compound & symmetry & method & net magnetization [μ_B/atom] \\
\hline
CuSi & Immm & r2SCAN meta-GGA & 0.00 \\
Al3BC3 & P63/mmc & r²SCAN+rVV10 & 0.00 \\
Ag2 In4 Sc1 & P4/mmm & r2SCAN meta-GGA & 0.00 \\
Bi2 Ge3 Te6 & R3m & r²SCAN+rVV10 & 0.00 \\
beta-CuNb2O6 & - & r²SCAN+U & 0.00 \\
Cs1 Hg1 I3 & C2/m & r²SCAN+rVV10 & 0.00 \\
Se1 Te2 & P6_3mc & r2SCAN meta-GGA & 0.00 \\
Ba1 Cu2 Te2 & Pnma & r²SCAN+rVV10 & 0.00 \\
Cu2 Ge1 Se4 Sr1 & Ama2 & r²SCANh & 0.00 \\
In1 Ni2 Y2 & Cmmm & r2SCAN meta-GGA & 0.00 \\
Ni3 Rh1 Zr4 & Pmm2 & r2SCAN meta-GGA & 0.00 \\
ordered HgTe0.2Se0.8 & I-4 & r²SCAN+rVV10 & 0.00 \\
ordered CuIn0.5Ga0.5Se2 & I-42m & r2SCAN meta-GGA & 0.00 \\
Rh4 Sb2 Sr1 & P4_2/mnm & r²SCAN+rVV10 & 0.00 \\
Bi3MgO7 & Pnma & r2SCAN meta-GGA & 0.00 \\
Al1 As1 Se1 Zn1 & Pmm2 & HSE06 hybrid DFT & 0.00 \\